First-principles data

crystal  symmetry  case  method  result
trigonal Ta₄CN  P3̄m1, No. 164  niobium incorporated on the tantalum sublattice (next to 3 C), 1 in 16  optB88-vdW  electronic DOS in a window of about ±0.4 eV centered on the Fermi energy 0.363 states/eV per atom
rhombohedral AlGaMgO₄ (112̄0) surface  R3m, No. 160  6.3 Å film  DFT-PBEsol  conduction band minimum below the vacuum level 3.61 eV
RuO2  P42/mnm  neutral O vacancy, 24-atom cell  DFT-PBE  mean radial shift ⟨Δr⟩ of the defect's first neighbours (negative if inward) 0.012 Å; maximum displacement of a host atom from its unrelaxed position 0.056 Å
trigonal HfSnSSe₃  P3m1, No. 156  neutral sulfur-on-hafnium antisite defect, 24-atom cell, from the pure elements  PET-OMat-S+D3(BJ) (machine-learned potential)  defect formation energy 5.30 eV